Calculated properties

formula	case	functional	max. bond angle Cl-Nb-Cl [deg]
gaseous NbPhCl4⁺	doublet, cation of: tetrachloro(phenyl)niobium	ωB97X-D3(BJ)	148